Simulation summary

DFT (PBEsol) gives monoclinic Mn2Co2Al7 [C2/m, No. 12] (-1% biaxial strain in the (001) plane) (remark: doubtful: this method may have relaxed the cell to another structure than the given one) a density of states within about 0.4 eV of the Fermi level of 0.647 states/eV per atom and a largest spin moment on one atom of 0.033 μB. r²SCAN+SOC gives rhombohedral BaHfP2 [R-3m, No. 166] a volume of 24.5 Å³ per atom. r²SCAN+D3(BJ) gives W4S3Se5 [Pm] (remark: doubtful) a mean electron effective mass of 0.51 electron masses. DFT (r2SCAN) gives PdCu [Pmmn] a mean Fermi velocity of 4.580 10⁵ m/s, a shear modulus (Hill average) of 50.05 GPa, a Young's modulus (Hill average) of 136.9 GPa, a Poisson's ratio (Hill average) of 0.368, a longitudinal speed of sound in a polycrystal of 4.752 km/s and a transverse speed of sound in a polycrystal of 2.174 km/s. hybrid DFT (HSE06) predicts that trigonal Zr3TiC2Sn2 [P3m1, No. 156] has a calculated band gap of 0.00 eV. DFT (PBEsol) predicts that orthorhombic SrCaSnP2 [Cmc21, No. 36] (remark: doubtful: the gap is so narrow that the bands may be inverted) has a hole mass (harmonic mean over directions) of 0.305 m_e. DFT (PBEsol) predicts that orthorhombic Ta4Co3Ir3Al6 [Fmm2, No. 42] (Fmm2 order with 50% unlike pairs) has a density of states within about 0.4 eV of the Fermi level of 0.818 states/eV per atom, a spin polarisation near the Fermi level of -3.95 %, a largest spin moment on one atom of 0.564 μB and an energy relative to the Fmm2 order with 75% unlike pairs of -5.392 meV/atom. AM05 gives orthorhombic Ag3In5 [Pmmm, No. 47] a density of states within about 0.2 eV of the Fermi level of 0.344 states/eV per atom. HSE12 predicts that orthorhombic NbRh2Co [Ama2, No. 40] has a density of states within about 0.2 eV of the Fermi level of 0.425 states/eV per atom. DFT (PBEsol) gives tetragonal Pt5Ni4Co [P4/mmm, No. 123] a calculated band gap of 0.00 eV. hybrid DFT (HSE06) gives triclinic Zn2SnGeP4 [P1, No. 1] a volume of 21.4 Å³ per atom. DFT (r2SCAN) gives monoclinic Ti3Co2RuSi3 [Cm, No. 8] a density of states within about 0.2 eV of the Fermi level of 0.677 states/eV per atom.